Task: estimate the r²SCAN+D3(BJ) result for Ca2Ag2Te2ICl in No. 12 (remark: doubtful: the cell and its end members may not have kept one structure).
Answer: energy of mixing from CaAgTeI and CaAgTeCl in the R-3m structure 10.01 meV/atom